Computed values

r2SCAN+rVV10 predicts that yttrium- and fluorine-doped tetragonal Hf0.5Zr0.5O2 (space group P42/nmc) with Y on 12.5% of the cation sites and F on 6.25% of the anion sites (stress-free, one quasi-random Hf14Zr14Y4O60F4 cell) (remark: not checked against measurements) has a shortest pseudocubic lattice parameter of 5.105 Å, an intermediate edge length of the pseudocubic cell of 5.108 Å and a longest pseudocubic axis of 5.222 Å.